{"formula": "Zr6Ru5Pd", "sg": "Immm", "case": "(001) surface, 20.7 Å film", "xc": "HISS", "remark": "doubtful: it includes the strain energy of another functional's geometry", "surface formation energy [J/m^2]": 2.34}
{"formula": "Au2AgZn", "sg": "P4/mmm, no. 123", "case": "(110) surface, film thickness 6.3 Å", "xc": "HSE06", "remark": "doubtful: it includes the strain energy of another functional's geometry", "surface formation energy [J/m^2]": 0.90}
{"formula": "Pd4Au3", "sg": "Immm, no. 71", "case": "(010) surface, film thickness 3.9 Å", "xc": "MACE-MPA-0 (machine-learned potential)", "surface formation energy [J/m^2]": 1.30}
{"formula": "CdO", "sg": "Pm-3n", "case": "(111) surface, 5.4 Å film", "xc": "MACE-MPA-0+D3(BJ) (machine-learned potential)", "surface formation energy [J/m^2]": 0.68, "experimental value": "CdO (Fm-3m): mean surface energy 0.5 J/m² (rough surface enthalpy from heat of dissolution of powder, heat of solution calorimetry)"}